First-principles data

We ran r2SCAN on an O atom (bonded to 2 In and 2 Zn; 3.74 Å from the defect) at an O vacancy (charge 0; the missing O was bonded to 3 In; nearest metals In at 1.7 Å, In at 1.9 Å, In at 2.3 Å, In at 3.1 Å and Ga at 3.3 Å) in amorphous In-Ga-Zn oxide (In:Ga:Zn = 2:1:1) (remark: such values missed their lab check; a learned potential made the glass) and found that its C_Q(¹⁷O) is 0.91 MHz and its quadrupolar asymmetry parameter η_Q is 0.65.
When centrosymmetric orthorhombic (Pbcn) HfO2 with Dy dopants on 6.25% of the metal sites and dopant-compensating vacancies on 1.56% of the O sites (fully relaxed, single Hf30Dy2O63 SQS) is calculated with r²SCAN+rVV10, the mean Bader charge on Dy atoms is 2.21 e, the mean Bader charge on Hf atoms is 2.73 e and the mean Bader charge on O atoms is -1.37 e.